compound  symmetry  theory  mean bond length between the Sc site and its 6 nearest neighbours [angstrom]
Bi3ScS3Te3  Pm  r²SCAN+D3(BJ)  2.719
La3YSc4S12  Pm  r2SCAN meta-GGA  2.566
LiAg2Sc3O6  C2/m  r2SCAN meta-GGA  2.120
Ba2Sc2O5  C2/m  DFT (PBEsol)  2.238
Sc3BiSeTe5  Cm  r²SCAN+rVV10  2.905
ScWN3  Pm  DFT (PBEsol)  2.192